Crystal, Case, Theory, Remark, Result
surface reaction HCOOH_ads → HCOO_ads + H_ads on single-crystal Ir(111), -, rev-vdW-DF2, -, "O-H bond length in the transition state (breaking bond) 1.61 Å; ν‡ (magnitude of the imaginary frequency, fixed slab) 222 cm⁻¹; net QTAIM charge on the adsorbate in the transition state -0.34 e; ΔE_ZPE‡ for the forward reaction -0.15 eV"
bromine-assisted abstraction H2O* + Br* → HBr* + OH* on Mo(110) precovered with 6.2 Br per nm², 1.12 nm² cell, rev-vdW-DF2, "the barrier may be too high, as the path starts above the reactants' lowest state; the saddle is mainly another motion than the bond's breaking", "O-H bond length in the transition state (breaking bond) 1.06 Å; r(H···Br) of the newly forming bond in the transition structure 1.89 Å; ν‡ (magnitude of the imaginary frequency, fixed slab) 4 cm⁻¹; net QTAIM charge on the adsorbate in the transition state -0.63 e; ΔE_ZPE‡ for the forward reaction -0.03 eV"
hydrogen-transfer step CH3CH2OH* + Me-amd* → CH3CH2O* + HMe-amd* over Ru(0001), "HMe-amd: N,N'-dimethylacetamidine, Me-amd: N,N'-dimethylacetamidinate", rev-vdW-DF2, -, "O-H bond length in the transition state (breaking bond) 1.17 Å; r(N···H) of the newly forming bond in the transition structure 1.33 Å; ν‡ (magnitude of the imaginary frequency, fixed slab) 585 cm⁻¹; net QTAIM charge on the adsorbate in the transition state -0.46 e; ΔE_ZPE‡ for the forward reaction -0.08 eV"